Relaxed structures from a DFT study of the reaction Si2H6* → SiH3SiH2* + H* on Si-terminated CoSi2(111) precovered with 2.7 (Cp) per nm²

They can include metastable forms and reference structures, such as a clean host or a free molecule. Learned potentials proposed many of the starting structures, and made any amorphous part.

A slab (C20Co48H20Si96), relaxed in rev-vdW-DF2 with the first 72 atoms held:
184
Lattice="13.1029 0 0 -6.5515 11.3475 0 0 0 30" pbc="T T F"
Si 4.368 0 6
Si 10.919 0 6
Si 1.092 1.891 6
Si 7.643 1.891 6
Si -2.184 3.783 6
Si 4.368 3.783 6
Si 1.092 5.674 6
Si 7.643 5.674 6
Si -2.184 7.565 6
Si 4.368 7.565 6
Si -5.46 9.456 6
Si 1.092 9.456 6
Co 2.184 0 6.772
Co 8.735 0 6.772
Co -1.092 1.891 6.772
Co 5.46 1.891 6.772
Co 2.184 3.783 6.772
Co 8.735 3.783 6.772
Co -1.092 5.674 6.772
Co 5.459 5.674 6.772
Co -4.368 7.565 6.772
Co 2.184 7.565 6.772
Co -1.092 9.456 6.772
Co 5.459 9.456 6.772
Si 0 0 7.544
Si 6.551 0 7.544
Si 3.276 1.891 7.544
Si 9.827 1.891 7.544
Si 0 3.783 7.544
Si 6.551 3.783 7.544
Si -3.276 5.674 7.544
Si 3.276 5.674 7.544
Si 0 7.565 7.544
Si 6.551 7.565 7.544
Si -3.276 9.456 7.544
Si 3.276 9.456 7.544
Si 2.184 0 9.088
Si 8.735 0 9.088
Si -1.092 1.891 9.088
Si 5.46 1.891 9.088
Si 2.184 3.783 9.088
Si 8.735 3.783 9.088
Si -1.092 5.674 9.088
Si 5.459 5.674 9.088
Si -4.368 7.565 9.088
Si 2.184 7.565 9.088
Si -1.092 9.456 9.088
Si 5.459 9.456 9.088
Co 0 0 9.861
Co 6.551 0 9.861
Co 3.276 1.891 9.861
Co 9.827 1.891 9.861
Co 0 3.783 9.861
Co 6.551 3.783 9.861
Co -3.276 5.674 9.861
Co 3.276 5.674 9.861
Co 0 7.565 9.861
Co 6.551 7.565 9.861
Co -3.276 9.456 9.861
Co 3.276 9.456 9.861
Si 4.368 0 10.633
Si 10.919 0 10.633
Si 1.092 1.891 10.633
Si 7.643 1.891 10.633
Si -2.184 3.783 10.633
Si 4.368 3.783 10.633
Si 1.092 5.674 10.633
Si 7.643 5.674 10.633
Si -2.184 7.565 10.633
Si 4.368 7.565 10.633
Si -5.46 9.456 10.633
Si 1.092 9.456 10.633
Si 13.045 0.016 12.136
Si 3.312 1.946 12.165
Si 9.832 1.894 12.185
Si -0.009 3.803 12.176
Si 6.539 3.768 12.171
Si -3.275 5.673 12.178
Si 3.307 5.676 12.186
Si 6.533 7.51 12.158
Si -0.037 7.578 12.183
Si -3.253 9.415 12.151
Si 3.288 9.447 12.189
Si -0.034 11.341 12.188
Co 7.584 9.417 12.849
Co 1.085 1.918 12.922
Co 7.635 1.87 12.928
Co 1.09 5.693 12.91
Co 1.083 9.468 12.948
Co 4.329 0.002 13.014
Co 10.916 0.008 12.967
Co -2.172 3.786 12.966
Co 7.615 5.643 12.97
Co 4.405 7.556 12.983
Co 4.389 3.805 13.075
Co -2.208 7.569 13.096
Si -4.442 11.311 13.308
Si 8.737 3.768 13.644
Si 2.188 7.572 13.632
Si 8.675 7.555 13.591
Si -1.076 1.894 13.729
Si 5.487 1.895 13.716
Si 2.172 3.812 13.651
Si -1.068 5.668 13.707
Si -1.066 9.458 13.739
Si 5.47 9.474 13.722
Si 2.189 11.342 13.7
Si 5.492 5.689 13.846
Si -5.364 9.521 15.127
Si 7.732 1.867 15.235
Si 1.167 1.957 15.248
Si 1.165 5.707 15.226
Si 4.592 0.012 15.341
Si 10.995 0.015 15.272
Si -2.077 3.765 15.302
Si 7.708 5.652 15.314
Si 4.507 7.621 15.289
Si 1.171 9.453 15.291
Co 2.401 0.073 15.415
Si 4.53 3.843 15.425
Si -2.019 7.56 15.489
Co -4.262 7.583 15.82
Co 2.306 3.823 15.929
Co 8.828 3.758 15.9
Co 2.322 7.579 15.887
Co 5.563 1.916 16.016
Co -0.962 5.635 15.982
Co -0.985 9.474 16.039
Co 2.282 11.339 16.011
Co -0.963 1.843 16.054
Co 5.619 9.56 16.058
Co 5.585 5.779 16.323
Si 9.913 1.905 16.642
Si 0.135 3.774 16.649
Si 3.313 5.727 16.617
Si 6.751 7.716 16.551
Si -3.298 9.563 16.581
Si 0.399 0.038 16.719
Si 6.67 0.042 16.697
Si 3.309 1.842 16.706
Si -3.184 5.677 16.731
Si 3.38 9.445 16.686
Si 6.726 3.732 16.768
Si 0.188 7.557 16.774
C 6.157 5.614 18.312
C -4.099 10.054 18.341
C -4.986 11.332 18.287
C 4.714 5.814 18.426
C 2.609 1.139 18.463
C 6.449 4.184 18.681
H 8.691 5.114 18.693
C 9.725 5.49 18.68
H 6.846 6.391 18.662
H 4.332 6.807 18.688
C 0.204 7.618 18.732
H -4.662 9.176 18.682
H 10.81 3.491 18.902
H 2.176 2.027 18.953
C 4.178 4.588 19.047
H -0.874 7.517 18.952
H 0.46 9.862 19.044
C 3.691 0.467 19.24
C 5.17 3.669 19.179
H 0.828 5.471 19.151
C -2.953 10.469 19.184
H -5.617 11.322 19.199
H 7.342 3.951 19.274
H 3.13 4.44 19.302
C -2.442 4.5 19.283
C 1.035 6.529 19.305
C 0.828 8.858 19.251
H -3.81 7.603 19.423
C -3.239 6.688 19.548
H 5.056 2.664 19.567
H -2.237 9.771 19.622
H 4.498 0.985 19.753
C 1.916 8.528 20.006
C 2.035 7.084 20.05
C -1.837 5.066 20.363
C -2.338 6.418 20.534
H 2.583 9.229 20.507
H 2.801 6.541 20.604
H -1.096 4.591 21.005
H -2.029 7.102 21.326
